| Compound | System | Functional | Remark | Transition level above valence band of Si0.25Ge0.75 (+1/0) [eV] |
|---|---|---|---|---|
| Ge dangling bond bonded to two Si atoms and one Ge atom near the interface between SiO$_2$ and fully relaxed Si$_{0.25}$Ge$_{0.75}$(001) | at a depth of 1.4 Å in the Si$_{0.25}$Ge$_{0.75}$ from interface 1 | DFT-HSE06 | one site in one model; one charge is only metastable; this method failed its lab check on Si and SiC | -0.04 |